Computed values

At the HSE level, a C atom (bonded to 3 Si at 1.88 to 1.91 Å and 1 P at 1.89 Å; bonded to the added P; 1.3 Å into the 4H-SiC from the interface at the Si face (0001) of 4H-SiC) at a C dangling bond (backed by three C, a C on a Si site of the top layer) with P in place of the C (charge 0; 0.6 Å into the 4H-SiC from the interface at the Si face (0001) of 4H-SiC) in a stack of 4H-SiC/SiO2 heterostructure formed on the polar faces (model no. 4) (remark: one small model of the interface) shows a ground-state intrinsic atomic orbital (IAO) charge on the carbon atom of -1.00 e.